Simulation summary

Task: estimate the r²SCAN result for an O atom (bonded to 2 In and 1 Ga; 3.96 Å from the defect) at an O vacancy (charge 0; the missing O was bonded to 2 In and 2 Zn; nearest metals In at 1.6 Å, In at 1.9 Å, Zn at 2.4 Å, Zn at 3.1 Å and Ga at 3.6 Å) in low-density amorphous structure of InGaZnO4 at 5.53 grams per cubic centimetre (remark: not checked against measurements; a learned potential made the glass; with the core hole its sign may differ).
Answer: O 1s binding energy shift in the initial-state approximation, relative to the O mean in the pristine film 0.13 eV and initial-state O 1s core-level binding energy shift relative to the same atom in the defect-free structure -0.12 eV